Simulation summary

DFT (PBE) run on cadmium(II) sulfide [P6_3mc], lattice parameters set to CdSe values finished: wavenumber of the lowest-lying optical phonon at the Brillouin zone centre (negative if imaginary) = 45.80 1/cm